Computed values

When C$_9$H$_{10}$Br$_2$O (space group P-1) is calculated with r2SCAN+rVV10 shifted to the HSE06 gap, the direct-transition absorption onset at α = 1 × 10⁴ cm⁻¹ is 4.10 eV, the computed absorption onset energy minus bandgap is 0.08 eV, the direct-transition absorption onset at α = 10 × 10⁴ cm⁻¹ is 4.31 eV, the absorption coefficient at 589 nm from direct transitions is 0.00 per μm and the photovoltaic efficiency limit of a 0.5 μm film from direct optical transitions is 0.0 %.
When CaPdCu$_2$Ga$_4$ (space group R-3m) is calculated with r2SCAN meta-GGA, the average Bader volume per Ca atom is 15.0 Å³, the average Bader volume per Pd atom is 17.3 Å³, the average Bader volume per Cu atom is 15.2 Å³ and the average Bader volume per Ga atom is 18.5 Å³.
When Y$_4$Ag$_2$In$_5$ (space group P2/m) is calculated with r2SCAN meta-GGA, the imaginary dielectric function ε$_2$ (interband only) at 3 eV is 13 and the imaginary dielectric function ε$_2$ (interband only) at 5 eV is 5.9.
We ran r2SCAN meta-GGA on Ca$_2$MnN$_2$ (space group C2/m) and found that its effective mass of electrons is 0.72 mₑ.
When TeSe2 (space group P21/c) is calculated with r2SCAN+rVV10, the effective hole mass 7° away from the [101] direction is 0.53 mₑ, the hole effective mass along b is 0.75 mₑ and the effective hole mass 21° away from the [10−1] direction is 3.5 mₑ.
We ran r2SCAN meta-GGA on CaLaRh$_2$Ga$_4$ (space group Amm2) and found that its imaginary dielectric function ε$_2$ (interband only) at 0.5 eV is 66, its imaginary dielectric function ε$_2$ (interband only) at 0.75 eV is 46, its imaginary dielectric function ε$_2$ (interband only) at 1 eV is 29, its imaginary dielectric function ε$_2$ (interband only) at 1.25 eV is 30, its imaginary dielectric function ε$_2$ (interband only) at 1.5 eV is 21 and its imaginary dielectric function ε$_2$ (interband only) at 2 eV is 14.
We ran r2SCAN+rVV10 on Cs2Pd3US6 (space group Fmmm, No. 69) and found that its bulk modulus B is 33 GPa.
We ran r2SCAN shifted to the HSE06 gap on K$_2$OsO$_2$Cl$_4$ (space group I4/mmm) and found that its direct-transition absorption onset at α = 1 × 10⁴ cm⁻¹ is 4.63 eV, its computed absorption onset energy minus bandgap is 1.29 eV, its direct-transition absorption onset at α = 10 × 10⁴ cm⁻¹ is 4.73 eV, its absorption coefficient at 589 nm from direct transitions is 0.00 per μm and its photovoltaic efficiency limit of a 0.5 μm film from direct optical transitions is 0.2 %.
When MoCoNi$_3$ (space group Cm) is calculated with r2SCAN meta-GGA, the ρ × λ (worst axis) is 16.4 ×10⁻¹⁶ Ω m² and the degree of spin polarization of the current is 0.0 %.
When SrLaCu2Sb2 (space group P-3m1) is calculated with r2SCAN+rVV10, the modulus of rigidity (G) is 41.5 GPa, the Young modulus is 103 GPa, the Poisson's ratio (μ) is 0.24, the mass density is 6.58 g/cm^3, the bulk modulus is 64.5 GPa and the universal anisotropy index (5G_V/G$_R$ + K$_V$/K$_R$ − 6) is 0.21.
We ran r2SCAN+rVV10 on RbCuMgTe$_2$ (space group Cmme) and found that its electron DOS effective mass is 0.59 mₑ, its effective density of states in the conduction band at 300 K is 1.1e+19 per cm³, its ΔE to next CB is 0.35 eV, its hole effective mass m$_h$* is 1.8 mₑ, its m*$_{DOS}$,h is 2.5 mₑ and its N$_v$ at 300 K is 9.9e+19 per cm³.
We ran r2SCAN meta-GGA on Zr$_2$MnFe (space group P4/mmm) and found that its shortest Zr–Fe distance is 2.78 Å and its shortest Zr–Mn distance is 2.91 Å.
When KCaScCl$_6$ (space group P-31c) is calculated with r2SCAN+rVV10, the bulk modulus B is 19 GPa.
We ran r2SCAN meta-GGA on titanite-type CaAlTaO$_5$ and found that its Pugh's ratio B/G is 2.54, its longitudinal acoustic velocity is 5.83 km s⁻¹, its shear sound velocity is 2.96 km s⁻¹, its mean acoustic wave velocity is 3.32 km s⁻¹, its Debye temperature is 425 K and its κ$_{ph}$,min is 1.2 W/m·K.
When V$_2$Mn$_{21}$C$_6$ (space group P1) is calculated with r2SCAN meta-GGA, the volume per atom is 10.6 Å^3/atom.
When Pt$_2$MnAl (space group I4/mmm) is calculated with r2SCAN meta-GGA, the DOS(E$_F$) (with SOC) is 0.27 per eV per atom and the atomisation energy per atom including spin-orbit effects is 5.13 eV per atom.